crystal, space group, system, method, remark, trajectory maximum of E_pot − E_pot(perfect crystal) [eV]
MgO, Fm-3m, "recoiling O atom, bonded to 6 Mg, 184-atom cell at 0 K, kicked along [0.63 1 -0.58], 40° from pointing at a bonded neighbour, on a line that passes 0.9 Å from the Mg atom 3.5 Å ahead, one trajectory after a recoil of 81 eV", r2SCAN, not checked against measurements, 53.05